Simulation summary

| Compound | Space group | System | Functional | Remark | Result |
|---|---|---|---|---|---|
| ordered TaSi$_{1.5}$Ge$_{0.5}$C$_2$ | #119 | (110)-plane biaxial strain: -1.5% | PET-OMat-S (machine-learned potential) | - | strain energy 2.997 meV per atom; average in-plane normal stress (+ tensile, − compressive) -2.391 GPa |
| rhombohedral V$_2$O$_3$ | - | (11-20)-plane biaxial strain: -1% | PET-OMat-S (machine-learned potential) | doubtful: it relaxed to a cell whose proportions differ from the given one's by over 8% | strain energy 1.799 meV per atom; average in-plane normal stress (+ tensile, − compressive) -2.710 GPa |
| AlGa$_2$AsSb$_2$ | #156 | +2.25% uniaxial deformation along [0001], cell otherwise fixed | HSE06 | - | strain energy 5.110 meV per atom; uniaxial normal stress (compression negative) 2.629 GPa |
| hexagonal MoTe$_2$ | - | uniaxial strain ∥ [1-100]: +1.5% | r2SCAN+rVV10 | - | strain energy 1.944 meV per atom; uniaxial normal stress (compression negative) 1.700 GPa |
| L12 FePt3 | Pm-3m | +0.8% biaxial strain in the (001) plane | MEAM (force field) | not the ground state | strain energy 1.238 meV per atom; average in-plane normal stress (+ tensile, − compressive) 1.702 GPa |
| B$_2$NP | #115 | (110)-plane biaxial strain: +3% | r²SCAN | - | strain energy 25.43 meV per atom; average in-plane normal stress (+ tensile, − compressive) 15.36 GPa |
| β-PbO$_2$ | #136 | (110)-plane biaxial strain: +1.5% | LDA | - | strain energy 7.080 meV per atom; average in-plane normal stress (+ tensile, − compressive) 5.574 GPa |
| InAl6N7 | R3m | -0.5% uniaxial strain along [0001] | r2SCAN+D3(BJ) | - | strain energy 0.365 meV per atom; uniaxial normal stress (compression negative) -2.123 GPa |
| ordered CuBS$_{1.5}$Se$_{0.5}$ | #5 | (001)-plane biaxial strain: -1% | r²SCAN | - | strain energy 1.983 meV per atom; average in-plane normal stress (+ tensile, − compressive) -2.178 GPa |
| ordered Cd$_{0.2}$Hg$_{0.8}$Se$_{0.2}$Te$_{0.8}$ | #160 | (11-20)-plane biaxial strain: +4.5% | LDA | - | strain energy 30.17 meV per atom; average in-plane normal stress (+ tensile, − compressive) 3.299 GPa |
| Nb4Mo | I4/m | -1% biaxial strain in the (001) plane | PET-OMAD-S (machine-learned potential) | - | strain energy 2.678 meV per atom; average in-plane normal stress (+ tensile, − compressive) -2.529 GPa |
| BiCa$_2$K$_2$As | #99 | +1.5% biaxial strain parallel to (001), zero out-of-plane strain | LDA | - | strain energy 2.260 meV per atom; average in-plane normal stress (+ tensile, − compressive) 0.677 GPa |